DFT results

When Sc2InN3 (P-3m1) (-1% uniaxial strain along [0001]) is calculated with GW (G₀W₀@PBE), the calculated minimum direct energy gap is 3.166 eV.

We ran HSE06 on TiSnPb2O6 (P4/mmm) and found that its calculated minimum direct energy gap is 3.025 eV.